Simulation summary

PBEsol ΔSCF on r2SCAN+rVV10 geometries predicts that a surface Ni atom (bonded to H and 9 Ni; level with the adsorbate-free surface's top heavy atom; one of 2 alike) beside the adsorbed product of the step SiH4 → SiH3* + H* on clean Ni(111) surface (surface coverage 1.20 nm⁻²) (remark: its lab check passed, but had no case like this; the product may have lower forms; about the mean of a spin-split line) has a Ni 2p3/2 chemical shift referenced to the substrate's own Ni 2p3/2 line of -0.22 eV.